First-principles data

Calculations on monoclinic Sr3CoPdO5 [No. 15] with r2SCAN+U yield a magnetic moment of 0.0 μB/atom.

With r2SCAN+U, we obtain for CrF2 [P21/c] a magnetic moment of 1.3 μB/atom.

Calculations on rhombohedral Li15Ga4 [No. 166] with PBE yield a magnetic moment of 0.0 μB/atom.

Calculations on orthorhombic silver copper sulfide [No. 63] with PBE yield a magnetic moment of 0.0 μB/atom.

With r2SCAN+U, we obtain for orthorhombic Mo3O8 [No. 65] (remark: the magnetic order is undecided) a magnetic moment of 0.1 μB/atom.

With r2SCAN, we obtain for cubic TiVNiZn [No. 216] a magnetic moment of 0.8 μB/atom.

Calculations on rhombohedral MnVO3 [No. 148] with r2SCAN yield a magnetic moment of 0.0 μB/atom.

With r2SCAN, we obtain for tetragonal Li2NiSn2 [No. 141] a magnetic moment of 0.0 μB/atom.

Calculations on orthorhombic LiAgS [No. 67] with r2SCAN yield a magnetic moment of 0.0 μB/atom.

Calculations on rhombohedral Ba3MnFe2O9 [No. 160] with r2SCAN yield a magnetic moment of 0.3 μB/atom.

Calculations on orthorhombic Ca4LaSbTe4 [No. 71] with PBEsol yield a magnetic moment of 0.0 μB/atom.

Calculations on rhombohedral LuIrH6 [No. 166] with PBE yield a magnetic moment of 0.0 μB/atom.

With r2SCAN+rVV10, we obtain for PbB2O3F2 [P3] a magnetic moment of 0.0 μB/atom.

Calculations on triclinic CuNiF6 [No. 2] with r2SCAN+U (remark: the magnetic order is undecided) yield a magnetic moment of 0.0 μB/atom.

Calculations on orthorhombic YRhTe [No. 62] with r2SCAN yield a magnetic moment of 0.0 μB/atom.

With r2SCAN, we obtain for tetragonal KN2 [No. 139] (remark: the magnetic order is undecided) a magnetic moment of 0.2 μB/atom.

Calculations on Mo3B [Cmcm] with r2SCAN yield a magnetic moment of 0.0 μB/atom.

Calculations on monoclinic Hf3TeSe6 [No. 11] with r2SCAN+rVV10 yield a magnetic moment of 0.0 μB/atom.

With r2SCAN+rVV10, we obtain for Tl2AuNbO4 [P4/mmm] a magnetic moment of 0.0 μB/atom.

With r2SCAN, we obtain for rhombohedral NaZn2InSe4 [No. 166] a magnetic moment of 0.0 μB/atom.

Calculations on tetragonal Ti4V3C2N5 [No. 139] with r2SCAN yield a magnetic moment of 0.0 μB/atom.

With PBE, we obtain for cubic La3Cu3Bi4 [No. 220] a magnetic moment of 0.0 μB/atom.

Calculations on orthorhombic CsAgF5 [No. 65] with r2SCAN yield a magnetic moment of 0.0 μB/atom.

Calculations on orthorhombic La2PdSi3 [No. 69] with r2SCAN yield a magnetic moment of 0.0 μB/atom.